DFT results

## Ti3Ru in Immm, (010) surface, 4.4 Å film
HSEsol results
work function: 4.31 eV

## Si in P21/m
DFT-LDA results
calculated largest Eg near the Fermi energy: 0.791 eV
calculated E_LUMO − E_HOMO: 0.791 eV
observed: Si (Fd-3m): band gap 1.1 eV (bulk)

## Ru2As3P in Pm, no. 6, bismuth at the phosphorus position (Bi(P)), on 1 of 4 sublattice sites
DFT (PBEsol) results
calculated largest Eg near the Fermi energy: 0.318 eV
calculated E_LUMO − E_HOMO: 0.318 eV

## CsNiBr3 in P63/mmc, (11-20) surface, 14.8 Å film
r2SCAN meta-GGA results
maximum local spin moment: 1.552 μ_B

## Ge3Si in Cmcm, no. 63, neutral copper interstitial (Cu(i)), supercell size: 32 atoms
HSE06 hybrid DFT results
calculated largest Eg near the Fermi energy: 0.442 eV
calculated E_LUMO − E_HOMO: 0.000 eV

## B20 NiSi in P2_13, no. 198, carbon at the silicon position (C(Si)), on 1 of 16 sublattice sites
r2SCAN meta-GGA results
energy of substitution: 3.62 eV

## InGaAsSb in P-4m2, P substituting for As (next to 4 Ga), 1 in 8
DFT-LDA results
remark: doubtful: it includes the strain energy of another functional's geometry
energy of substitution: 0.06 eV

## Ti-Nb-Co compound Ti3Nb3Co7 in R3m, no. 160, neutral cobalt on the titanium site (Co(Ti)) (site 2 of 3), supercell size: 52 atoms, reference: pure elements
r2SCAN meta-GGA results
remark: doubtful
E_form: 0.57 eV